Formula  Symmetry  System  Theory  ¹³C Fermi contact term a [MHz]  Anisotropic ¹³C HFC A_aniso (A∥ = A_iso + 2A_aniso) [MHz]  Spin density integrated over the atom's Voronoi cell [electrons]
3C-SiC  F-43m, no. 216  boron-boron pair (BSi–BSi), 3C polytype, charge -1, spin 1/2, about Cs symmetry, nucleus: C with 1 B at 1.65 Å and 3 Si at 1.90 to 1.91 Å, 3.14 Å from the atom with the most spin, mean of 2 alike  DD-PBE0 on HSE06 geometries  8.48  3.20  0.028
cubic diamond (C)  -  silicon-vacancy complex (SiC–VC), charge -1, spin 1/2, about C2h symmetry, nucleus: C with 3 C at 1.51 to 1.54 Å and 1 Si at 1.98 Å, with the most spin, mean of 4 alike  PBEsol on HSE06 geometries  52.5  16.0  0.141